Computed values

- N on O's site near the interface of amorphous Al2O3 on bixbyite In2O3(001), 2.5 Å into the bixbyite In2O3 from interface 1: r2SCAN (remark: one site in one model; a metastable level in HSE06; includes a wider rearrangement of the stack; an unsure charge correction; the same calculation in HSE06 missed its lab check) +4/+3 transition level above the VBM of bixbyite In2O3 1.46 eV